formula  space group  method  net magnetic moment μ [Bohr magnetons per atom]
cubic CoNb  Pm-3m, No. 221  DFT-r2SCAN  0.9